Crystal & Space group & Case & Method & Remark & Result \\
\hline
Ba$_{2}$Ag$_{4}$Sn$_{3}$Ge & P$\bar{4}$m2, #115 & neutral Ge$_\text{i}$ defect, pure-element reservoirs, 30-atom supercell & rev-vdW-DF2 & doubtful: it includes the strain energy of another functional's geometry & E$_{form}$ 1.88 eV \\
Mg$_{4}$Sc$_{5}$Al & P4/mmm, #123 & (110) surface, film thickness 5.0 Å & HSE06 & - & density of states within about 0.2 eV of the Fermi energy 0.884 states/eV per atom \\